DFT results

Calculations on a neutral sodium vacancy defect (VNa) in Ti2BiNaO6 in R3, rhombohedral (40 atoms/cell) with DFT (r2SCAN) yield a max. atomic spin moment ms of 0.170 Bohr magnetons.

Calculations on the (100) surface of Cs2MgCl4 in I4/mmm (5.1 Å film) with DFT-LDA yield an E_surf of 0.28 J/m².